Simulation summary

| Compound | Space group | System | Theory | Remark | Result |
|---|---|---|---|---|---|
| BaAuP | P63/mmc | - | HSEsol | - | computed electronic band gap 0.00 eV |
| Ni₁₆CoFe₆Si₇O₄₀ | Imm2 | - | hybrid DFT (HSE06) | - | computed smallest direct gap 2.50 eV |
| Sr3Ca2O5 | C2/m | - | DFT (r2SCAN) | - | formation energy from the elements -3.04 eV atom⁻¹ |
| Li₂MgNiO₄ | I4/mmm | - | DFT (r2SCAN) | - | incompressibility 145 GPa |
| MgBe₄O₅ | R3m | - | DFT (r2SCAN) | - | shear modulus 120 GPa; elastic modulus 298 GPa |
| Ni₃Pd₅Se | Amm2 | - | DFT (r2SCAN) | - | volume 14.5 Å³ per atom |
| FeNi₃Ge₄ | R3 | double counting: fixed, bands: r2scan, kelvin: 600 | r2SCAN+DMFT at 600 K with a fixed double counting, paramagnetic | - | paramagnetic DMFT band gap 0.0 eV; DMFT mass renormalization 1.35; linear specific-heat coefficient γ (DMFT, per f.u.) 15.0 mJ/(mol K²); maximum single-axis long-lived local moment of the paramagnetic phase from DMFT 0.41 μB; largest equal-time local moment along one axis in DMFT 1.78 μB |
| YCr₂ZrO₆ | P2₁ | - | DFT (r2SCAN) | - | shear modulus 97 GPa; elastic modulus 251 GPa |
| HfMn | Pm-3m | - | DFT (r2SCAN) | - | shear modulus 18 GPa; elastic modulus 50 GPa |
| NbAl₂C₃ | P-3m1 | - | r2SCAN+rVV10 | - | net magnetization 0.00 μB/atom |
| Ni₁₀Co₇Fe₆Si₇O₄₀ | Pm | - | DFT (r2SCAN) | the magnetic order is undecided | net magnetization 0.00 μB/atom |
| Zr2Fe2Sn | P4/mbm | - | DFT-PBEsol | the magnetic order is undecided | largest atomic magnetic moment 1.54 μB; magnetization 0.37 T; magnitude of the spin polarization at the Fermi level 10 %; energy of the lowest non-ferromagnetic order relative to the ferromagnetic state 4 meV per magnetic atom |
| TiIn₂Ge | P2₁/c | - | DFT (r2SCAN) | - | volume 21.6 Å³ per atom |
| Zn3FeO4 | Pca21 | - | r2SCAN+U | - | formation energy from the elements -1.62 eV atom⁻¹ |
| Ti₂Nb₃Te₄ | C2/m | - | DFT (r2SCAN) | - | shear modulus 47 GPa; elastic modulus 117 GPa |
| (112) TaNiAs surface | Pnma | spin-unpolarized | DFT (r2SCAN) | - | workfunction 4.48 eV |